DFT results

strained Al₂₆Ga₁₉In₃N₄₈:Sn with ε = +2% by HSE (32% exact exchange) → excess energy over the unstrained binary constituents 50 meV per cation
strained Al₂₆Ga₂₀B₂N₄₈:Sn with ε = −1% by HSE (32% exact exchange) → excess energy over the unstrained binary constituents 98 meV per cation
impurity atom of sulfur in the Al₄₁Ga₇N₄₈ lattice by HSE (32% exact exchange) → excess energy over the unstrained binary constituents 5 meV per cation
impurity atom of oxygen in the Al₃₄Ga₁₄N₄₈ lattice by HSE (32% exact exchange) → excess energy over the unstrained binary constituents 9 meV per cation
Sn in Al32Ga14B2N48 at +1% strain by HSE (32% exact exchange) → excess energy over the unstrained binary constituents 78 meV per cation
strained Al₃₀Ga₁₈N₄₈:S with ε = +1% by HSE (32% exact exchange) → excess energy over the unstrained binary constituents 7 meV per cation
strained Al₁₂Ga₃₃In₃N₄₈:C with ε = −0.45% by HSE (32% exact exchange) → excess energy over the unstrained binary constituents 40 meV per cation